Simulation summary

compound & symmetry & case & method & d$_{min}$(O-Mo) [angstrom] \\
\hline
molybdenum & Im$\bar{3}$m & substitutional-interstitial Ti-O pair (Ti on the Mo site), 108-site supercell, 1.87 Å apart, sharing 4 host neighbours, O beside 5 Mo & r2SCAN & 1.95 \\